Computed values

[G0W0@r2SCAN (with r2SCAN's spin-orbit coupling added)] beta-lead tellurite: smallest direct bandgap in single-shot GW (G₀W₀) with spin–orbit effects = 4.28 eV, calculated offset of the smallest direct gap above the band gap in G0W0 with SOC = 0.24 eV
[G0W0@r2SCAN (with r2SCAN's spin-orbit coupling added)] Lu2ZrO5 [C2/c]: smallest direct bandgap in single-shot GW (G₀W₀) with spin–orbit effects = 6.52 eV, calculated offset of the smallest direct gap above the band gap in G0W0 with SOC = 0.09 eV
[G0W0@r2SCAN (with r2SCAN's spin-orbit coupling added)] bismuth telluride (Bi2Te3) [C2/m]: smallest direct bandgap in single-shot GW (G₀W₀) with spin–orbit effects = 0.29 eV, calculated offset of the smallest direct gap above the band gap in G0W0 with SOC = 0.10 eV
[G0W0@r2SCAN (with r2SCAN's spin-orbit coupling added)] wurtzite gallium arsenide: smallest direct bandgap in single-shot GW (G₀W₀) with spin–orbit effects = 1.35 eV, calculated offset of the smallest direct gap above the band gap in G0W0 with SOC = 0.00 eV
[G0W0@r2SCAN (with r2SCAN's spin-orbit coupling added)] GaAlP2 [P-4m2]: smallest direct bandgap in single-shot GW (G₀W₀) with spin–orbit effects = 2.55 eV, calculated offset of the smallest direct gap above the band gap in G0W0 with SOC = 0.09 eV
[G0W0@r2SCAN (with r2SCAN's spin-orbit coupling added)] Li2ZnSe2 [P3m1]: smallest direct bandgap in single-shot GW (G₀W₀) with spin–orbit effects = 2.99 eV, calculated offset of the smallest direct gap above the band gap in G0W0 with SOC = 0.00 eV
[G0W0@r2SCAN (with r2SCAN's spin-orbit coupling added)] ordered Mg0.75Zn0.25Te [I-42m]: smallest direct bandgap in single-shot GW (G₀W₀) with spin–orbit effects = 3.42 eV, calculated offset of the smallest direct gap above the band gap in G0W0 with SOC = 0.00 eV
[G0W0@r2SCAN (with r2SCAN's spin-orbit coupling added)] Bi3AlS6 [P2_1/m]: smallest direct bandgap in single-shot GW (G₀W₀) with spin–orbit effects = 1.55 eV, calculated offset of the smallest direct gap above the band gap in G0W0 with SOC = 0.09 eV
[G0W0@r2SCAN (with r2SCAN's spin-orbit coupling added)] chalcopyrite BeGeAs2: smallest direct bandgap in single-shot GW (G₀W₀) with spin–orbit effects = 1.80 eV, calculated offset of the smallest direct gap above the band gap in G0W0 with SOC = 0.37 eV
[G0W0@r2SCAN (with r2SCAN's spin-orbit coupling added)] magnesium telluride (MgTe) [F-43m]: smallest direct bandgap in single-shot GW (G₀W₀) with spin–orbit effects = 3.91 eV, calculated offset of the smallest direct gap above the band gap in G0W0 with SOC = 0.00 eV
[G0W0@r2SCAN (with r2SCAN's spin-orbit coupling added)] ordered Mg0.8Hg0.2S [Cmc2_1]: smallest direct bandgap in single-shot GW (G₀W₀) with spin–orbit effects = 3.95 eV, calculated offset of the smallest direct gap above the band gap in G0W0 with SOC = 0.01 eV
[G0W0@r2SCAN (with r2SCAN's spin-orbit coupling added)] RhSbSe [P213]: smallest direct bandgap in single-shot GW (G₀W₀) with spin–orbit effects = 1.57 eV, calculated offset of the smallest direct gap above the band gap in G0W0 with SOC = 0.30 eV
[G0W0@r2SCAN (with r2SCAN's spin-orbit coupling added)] Zr7O11N2 [P1]: smallest direct bandgap in single-shot GW (G₀W₀) with spin–orbit effects = 4.84 eV, calculated offset of the smallest direct gap above the band gap in G0W0 with SOC = 0.04 eV
[G0W0@r2SCAN (with r2SCAN's spin-orbit coupling added)] K2Pb3I8 [C2/m]: smallest direct bandgap in single-shot GW (G₀W₀) with spin–orbit effects = 3.73 eV, calculated offset of the smallest direct gap above the band gap in G0W0 with SOC = 0.14 eV
[G0W0@r2SCAN (with r2SCAN's spin-orbit coupling added)] Mg2HgTe3 [Cc]: smallest direct bandgap in single-shot GW (G₀W₀) with spin–orbit effects = 2.27 eV, calculated offset of the smallest direct gap above the band gap in G0W0 with SOC = 0.00 eV
[G0W0@r2SCAN (with r2SCAN's spin-orbit coupling added)] K2Y2B2TeO10 [P2_1/c]: smallest direct bandgap in single-shot GW (G₀W₀) with spin–orbit effects = 6.20 eV, calculated offset of the smallest direct gap above the band gap in G0W0 with SOC = 0.01 eV
[G0W0@r2SCAN] cubic scandium oxide: smallest direct bandgap in single-shot GW (G₀W₀) with spin–orbit effects = 6.48 eV, calculated offset of the smallest direct gap above the band gap in G0W0 with SOC = 0.00 eV
[G0W0@r2SCAN (with r2SCAN's spin-orbit coupling added)] CdC2O2N2H6I2 [P-1]: smallest direct bandgap in single-shot GW (G₀W₀) with spin–orbit effects = 5.06 eV, calculated offset of the smallest direct gap above the band gap in G0W0 with SOC = 0.06 eV
[G0W0@r2SCAN (with r2SCAN's spin-orbit coupling added)] KTlS [P2_1/m]: smallest direct bandgap in single-shot GW (G₀W₀) with spin–orbit effects = 2.88 eV, calculated offset of the smallest direct gap above the band gap in G0W0 with SOC = 0.26 eV
[G0W0@r2SCAN (with r2SCAN's spin-orbit coupling added)] In3AsP2 [Cc]: smallest direct bandgap in single-shot GW (G₀W₀) with spin–orbit effects = 0.99 eV, calculated offset of the smallest direct gap above the band gap in G0W0 with SOC = 0.00 eV
[G0W0@r2SCAN (with r2SCAN's spin-orbit coupling added)] Ag2GaBS4 [I-4]: smallest direct bandgap in single-shot GW (G₀W₀) with spin–orbit effects = 3.01 eV, calculated offset of the smallest direct gap above the band gap in G0W0 with SOC = 0.14 eV
[G0W0@r2SCAN (with r2SCAN's spin-orbit coupling added)] sodium tetrabromogallate (NaGaBr4) [Pnma]: smallest direct bandgap in single-shot GW (G₀W₀) with spin–orbit effects = 6.21 eV, calculated offset of the smallest direct gap above the band gap in G0W0 with SOC = 0.00 eV
[G0W0@r2SCAN (with r2SCAN's spin-orbit coupling added)] CaCdTi2O6 [R3]: smallest direct bandgap in single-shot GW (G₀W₀) with spin–orbit effects = 5.50 eV, calculated offset of the smallest direct gap above the band gap in G0W0 with SOC = 0.17 eV
[G0W0@r2SCAN (with r2SCAN's spin-orbit coupling added)] Sb2TeSe2 [R-3m]: smallest direct bandgap in single-shot GW (G₀W₀) with spin–orbit effects = 0.51 eV, calculated offset of the smallest direct gap above the band gap in G0W0 with SOC = 0.00 eV